DFT results

Task: estimate the r2SCAN meta-GGA result for Na8InHg3Pb4 in P-6m2 (+3% biaxial strain in the (0001) plane).
Answer: calculated energy gap 0.00 eV